## InGaSeTe [P3m1], neutral In-on-Ga antisite (site 3 of 3), 36-atom cell, from the pure elements
rVV10 results
E_f: -0.10 eV

## AuCu5Sn4 [P1], neutral Cu monovacancy (next to 4 Cu and 6 Sn), 30-atom cell, from the pure elements
PBEsol results
E_f: 0.23 eV

## Y5Ni2Sn [Fmmm], neutral Sn-on-Ni antisite, 32-atom cell, from the pure elements
HSE06 results
remark: doubtful: it includes the strain energy of another functional's geometry
E_f: -1.09 eV

## YFePdSi2 [I-4m2], neutral Fe self-interstitial, 25-atom cell, from the pure elements
r²SCAN results
E_f: 3.16 eV